Computed values

Compound; Symmetry; Case; Method; Remark; Result
V₆Fe₄Mn₃O₂₄; P1̄; -; r2SCAN+U; -; volume 12.7 Å³/atom
V₂TiBaO₈(101̄2) slab; P3̄m1; outermost layer O, subsurface O; r2SCAN; -; computed gap at face 2.28 eV
cubic BAs; F4̄3m; Be_B-Be_B complex; r2SCAN; -; lowest energy found relative to the nearest pair (charge -2, 4.78 Å apart) -0.14 eV
ethylene glycol (C₂H₆O₂); -; F_O defect, 4a site at (0.23, 0.51, 0.65); DD-RSH-CAM; -; "transition level above valence band (+1/-1) 5.35 eV; transition level below conduction band (+1/-1) 5.14 eV"
Ge₈Te₇Se(112̄0) slab; R3m; outermost layer Ge, subsurface Ge₂Te₄, from the bulk band edges; r2SCAN+rVV10; -; ionization energy 4.68 eV
Ba₅Sb₃F; I4/mcm; barium vacancy hopping, ion charge: 2, path: the easiest that leads in all three directions; r2SCAN+rVV10 on a learned potential's paths; -; migration barrier in all three directions 0.74 eV
alpha-SnS; Pnma; Sn_S defect, at the allowed chemical potentials that minimize its formation energy; r2SCAN+rVV10 with HSE06 band edges; further charges may be stable; formation energy with Fermi level at valence band top (charge -2) 2.98 eV
NbSeS; R3m; -; r2SCAN+rVV10; -; "nearest neighbours (Nb–S) 2.48 Å; nearest neighbours (Nb–Se) 2.61 Å"